First-principles data

pristine Cu(111), surface Cu atom (bonded to 9 Cu, and to C and W of the adsorbate; 0.2 Å above the adsorbate-free surface's top heavy atom; one of 2 alike) beside the adsorbed product of the step W(CO)5* → W(CO)4* + CO* (earlier: W(CO)6 dissociates at its bond to CO), θ = 1.14 nm⁻²
functional: r²SCAN on r²SCAN+rVV10 geometries
remark: the product may have lower forms
Bader charge of Cu (ground state): 0.07 e
Bader charge of Cu (with the core hole, counting its charge): 0.57 e
range of the initial-state Cu 2p3/2 shifts over the like atoms (highest less lowest): 0.14 eV

AlSc (Pm-3m), Cu diffusion via vacancies, replacing aluminum, with an aluminum-site vacancy as its partner
functional: r2SCAN
Bader charge of Cu (at the transition state): -2.04 e
magnetic moment of Cu (at the transition state): 0 μB
relaxation volume (at the transition state): 7.6 Å³
shortest Cu-Al distance (at the transition state): 2.38 Å
shortest Cu-Sc distance (at the transition state): 2.82 Å